According to PBEsol, MoTiCN [P6̄] has a mean atomic volume of 10.6 Å3/atom.
According to PET-OMat-S (machine-learned potential), half-Heusler RhHfAs has a mean atomic volume of 18.7 Å3/atom.